HSE06 predicts that a neutral tungsten antisite on the silicon site (site 1 of 5) in orthorhombic W$_3$MoGeSi$_7$ in Imm2, no. 44 (36-atom host supercell, chemical potentials taken from the elemental phases) (remark: doubtful: it includes the strain energy of another functional's geometry) has a formation energy of 4.31 eV.